DFT results

Dy2CO (space group I41/amd) | HSE06 hybrid DFT (remark: 4f levels left out) | calculated band gap: 0.00 eV